DFT results

Si₃Ge:Tl (P-4m2, [Tl] = 7.5×10²⁰ cm⁻³, 6.25% of Ge sites), ordered alloy supercell, periodic charge-neutral doping, pristine r2SCAN lattice constants, SOC not included; HSE06 on r2SCAN geometries (remark: not checked against measurements); energy of the electron valley a fraction 0.33 from Γ toward Z, referenced to the CBM, undoped host 0.179 eV; Δ energy of the conduction valley 0.33 of the way from Γ to Z above the CBM, doped vs. undoped 0.013 eV